DFT results

Calculations on GeMgO6SiZn [R3] with rigid-ion Morse (force field) yield an elastic Debye temperature θ_D of 652.7 K. Calculations on ordered Sn0.5Si0.5O2 [C2221] with DFT (PBEsol) yield an elastic Debye temperature θ_D of 267.8 K. Calculations on Pd3Pt2 [C2/m] with EAM (force field) yield an elastic Debye temperature θ_D of 274.7 K. Calculations on YGa3O6 [R3] with SevenNet-0 (machine-learned potential) yield an elastic Debye temperature θ_D of 479.0 K. Calculations on AlO6ScY2 [R-3] with DFT (PBEsol) yield an elastic Debye temperature θ_D of 583.8 K. With DFT-LDA, we obtain for ordered Sn0.25Si0.25Ge0.5 [P-4m2] an elastic Debye temperature θ_D of 347.4 K. With DFT (PBE), we obtain for OSZn2 [P-4m2] an elastic Debye temperature θ_D of 365.6 K. With PET-MAD-S 1.6 (machine-learned potential), we obtain for Pb8SSe3Te4 [I4/mmm] an elastic Debye temperature θ_D of 162.5 K.